Simulation summary

Within r²SCAN+rVV10, gallium-site lead (PbGa) in K<sub>2</sub>LiGaAs<sub>2</sub> (potassium lithium gallium arsenide) [Cmce, orthorhombic] (1 of 4 replaced) is found to have a substitutional energy of 1.50 eV.